Calculations on a (0001) slab of FeTi3S6 (space group P-31c, trigonal) (Ti termination above 3 S) with r2SCAN yield a work function φ of 2.71 eV.

Calculations on a (100) slab of YIrSi2 (space group Immm, orthorhombic) (YIrSi2 termination above YIrSi2) with r2SCAN yield a work function φ of 4.33 eV.

With r2SCAN, we obtain for a (10-10) slab of BiFeIrO6 (space group P-31c, trigonal) (BiO2 (out of BiIrO4) termination above IrO2 (out of BiIrO4) and 2 O) a work function φ of 4.82 eV.

With r2SCAN, we obtain for a (110) slab of half-Heusler MnAuSn (MnAuSn termination above MnAuSn) a work function φ of 4.52 eV.

Calculations on a (10-11) slab of CrN (chromium nitride) (space group P63/mmc, hexagonal) (CrN termination above N) with r2SCAN yield a work function φ of 4.84 eV.

With r2SCAN, we obtain for a (111) slab of antiperovskite Mn3PtN (half a layer of N termination above Mn3Pt) a work function φ of 4.77 eV.

Calculations on a (111) slab of CeNiC2 (space group Amm2, orthorhombic) (Ni termination above Ce) with r2SCAN yield a work function φ of 2.64 eV.

With r2SCAN, we obtain for the (001) surface of Ca2Zn3Si (space group Fmmm) (ending in 2 Ca over 2 Zn) a work function φ of 2.80 eV.

Calculations on a (101) slab of Mo5Ge3 (space group I4/mcm, tetragonal) (Mo termination above Ge) with r2SCAN yield a work function φ of 4.41 eV.

With r2SCAN, we obtain for the (101) surface of NpAu2Si2 (space group I4/mmm) (ending in Np over Au) a work function φ of 2.49 eV.

Calculations on a (10-12) slab of LaScPt2Si2 (space group P-3m1, trigonal) (Si termination above Pt) with r2SCAN yield a work function φ of 3.88 eV.

Calculations on a (100) slab of gamma-Au5Zn8 (Au termination above 2 Zn) with r2SCAN yield a work function φ of 4.62 eV.